Relaxed structures from a DFT study of the gas-phase ligand exchange Sn(N(CH3)2)4 + Al(CH3)3 → Sn(N(CH3)2)3(CH3) + Al(N(CH3)2)(CH3)2

They can include metastable forms and fragments. Learned potentials proposed many of the starting structures.

A free molecule (7 C, 21 H, 3 N and 1 Sn atoms, singlet), relaxed in ωB97X-D3(BJ):
32
pbc="F F F"
Sn 0.088 0.006 -0.566
C 0.779 0.068 -2.572
H 1.871 0.181 -2.611
H 0.317 0.917 -3.097
H 0.502 -0.862 -3.088
C -2.509 -1.485 -0.456
H -2.904 -1.597 -1.489
H -1.789 -2.299 -0.279
H -3.361 -1.633 0.234
N -1.881 -0.2 -0.226
C -2.763 0.924 -0.464
H -3.628 0.896 0.227
H -3.171 0.945 -1.497
H -2.228 1.872 -0.291
C 0.097 1.932 1.711
H 0.874 1.577 2.421
H -0.829 1.372 1.916
H -0.097 2.997 1.945
N 0.482 1.774 0.322
C 1.701 2.481 -0.011
H 1.953 2.34 -1.075
H 2.577 2.155 0.59
H 1.582 3.569 0.154
C 0.489 -1.855 1.73
H 0.519 -2.935 1.972
H -0.535 -1.499 1.925
H 1.17 -1.341 2.44
N 0.841 -1.631 0.341
C 2.183 -2.068 0.02
H 2.407 -1.885 -1.044
H 2.967 -1.561 0.623
H 2.294 -3.155 0.194

The products' complex (1 Al, 11 C, 33 H, 4 N and 1 Sn atoms, singlet), relaxed in ωB97X-D3(BJ):
50
pbc="F F F"
Sn -0.133 0.263 0.786
C -2.22 -0.786 -1.161
H -2.673 0.202 -1.001
H -2.521 -1.143 -2.161
H -2.616 -1.478 -0.403
N -0.756 -0.697 -1.074
C -0.187 -2.05 -1.172
H -0.495 -2.527 -2.118
H -0.523 -2.686 -0.336
H 0.91 -2.011 -1.165
C -2.872 -0.398 2.099
H -3.599 -1.069 1.59
H -3.046 0.616 1.706
H -3.154 -0.386 3.173
N -1.503 -0.805 1.908
C -1.266 -2.155 2.35
H -0.209 -2.429 2.22
H -1.505 -2.283 3.427
H -1.877 -2.908 1.802
C 1.466 2.609 -0.817
H 0.505 3.137 -0.846
H 1.98 2.866 0.127
H 2.085 2.996 -1.648
N 1.272 1.163 -0.938
C 2.592 0.528 -1.012
H 2.5 -0.551 -1.194
H 3.185 0.947 -1.847
H 3.153 0.668 -0.074
C 1.432 0.001 3.225
H 0.877 0.938 3.391
H 0.922 -0.792 3.81
H 2.442 0.137 3.657
N 1.529 -0.301 1.807
C 2.292 -1.509 1.579
H 2.286 -1.8 0.521
H 3.351 -1.362 1.869
H 1.919 -2.378 2.161
Al 0.057 0.593 -2.298
C 0.903 -0.324 -3.821
H 0.146 -0.804 -4.467
H 1.629 -1.106 -3.542
H 1.442 0.397 -4.461
C -1.274 1.992 -2.691
H -0.808 2.833 -3.234
H -2.074 1.604 -3.346
H -1.771 2.425 -1.806
C -0.855 2.201 1.279
H -0.01 2.869 1.488
H -1.459 2.641 0.474
H -1.469 2.113 2.184

The reactants' complex (1 Al, 11 C, 33 H, 4 N and 1 Sn atoms, singlet), relaxed in ωB97X-D3(BJ):
50
pbc="F F F"
Sn 0.129 0.675 -0.409
C 1.007 3.561 -0.173
H 1.18 4.239 0.686
H 1.953 3.049 -0.398
H 0.76 4.197 -1.048
N -0.04 2.604 0.117
C -1.339 3.219 0.299
H -1.381 3.818 1.229
H -2.136 2.461 0.351
H -1.595 3.9 -0.539
C -1.66 -0.967 -2.292
H -2.718 -0.965 -2.613
H -1.047 -1.238 -3.175
H -1.545 -1.754 -1.54
N -1.311 0.335 -1.751
C -1.472 1.396 -2.734
H -1.169 2.368 -2.317
H -2.531 1.477 -3.039
H -0.875 1.22 -3.652
C 2.164 -0.228 -2.387
H 1.218 -0.272 -2.949
H 2.901 0.307 -3.016
H 2.522 -1.266 -2.252
N 1.978 0.468 -1.128
C 3.179 0.531 -0.324
H 3.531 -0.467 0.008
H 3.026 1.152 0.571
H 4.001 0.992 -0.904
C 0.999 -0.066 2.266
H 1.257 1.005 2.338
H 0.822 -0.454 3.279
H 1.843 -0.62 1.835
N -0.209 -0.271 1.439
C -1.371 0.327 2.127
H -2.26 0.265 1.486
H -1.178 1.379 2.39
H -1.576 -0.237 3.051
Al -0.492 -2.257 1.198
C 0.016 -3.061 2.937
H 1.098 -3.033 3.155
H -0.505 -2.61 3.801
H -0.274 -4.128 2.934
C -2.432 -2.439 0.807
H -2.999 -2.509 1.753
H -2.893 -1.627 0.219
H -2.635 -3.375 0.255
C 0.804 -2.672 -0.257
H 0.808 -3.77 -0.38
H 1.84 -2.393 0.008
H 0.608 -2.265 -1.262
